First-principles data

When HCOOH on the Si(100)-(2×1):Cl surface, one Cl on every dimer atom (coverage 0.85 per nm², reacted: 1 of its O on 1 Si, its C on 1 Si, inserted into a surface bond, and in the surface 1 Si-Si bond opened) is calculated with RPBE-D3//r2SCAN+rVV10 (remark: not checked against measurements; other products may be lower), the reactive adsorption energy from the gas (negative if exothermic) is 0.42 eV.